Calculated properties

noncrystalline SiO2 surface with 4.1 OH per 100 Å², etch step (*O)SiF3 + HBr(g) → *OH + SiBrF3(g) (HBr breaking the last Si-O back bond; once the site has reacted with 2 HF), at the Si that starts bonded to F at 1.56, F at 1.57, F at 1.57 and O at 1.60 Å, whose 1.60 Å bond breaks, 1.45 nm² cell
functional: r²SCAN+rVV10
remark: one patch of a glass that a learned potential made; one site of one small amorphous model; the surface is metastable, as it has a lower form
highest occupied level of the slab (before the step, relative to vacuum): -8.19 eV
lowest unoccupied level of the slab (before the step, relative to vacuum): -1.76 eV
change in the cell's outward dipole (at the transition state, from the surface before the step): -0.40 e Å

(111)-oriented silicon in which every top surface atom carries one H atom, etch step (*Si)3Si• + CHF3(g) → (*Si)3SiF + CHF2(g) (the dangling bond taking F from CHF3), 1.15 nm² cell
functional: r²SCAN+rVV10
remark: its k-points omit Γ, so the gap may be too wide
highest occupied level of the slab (before the step, relative to vacuum): -5.06 eV
lowest unoccupied level of the slab (before the step, relative to vacuum): -3.95 eV
highest occupied level of the slab (after the step, with any gaseous product gone, relative to vacuum): -5.25 eV